Computed values

Task: estimate the DFT (r2SCAN) result for the 155Gd Mössbauer spectrum of MoGdO4Br in P-1.
Answer: mean IS (vs. SmPd3 source) 0.59 mm/s

Q: What does r2SCAN+rVV10 give for the 155Gd Mössbauer spectrum of Gd6Cs2N2Te7 in C2/m?
A: The mean IS (vs. SmPd3 source) is 0.49 mm/s.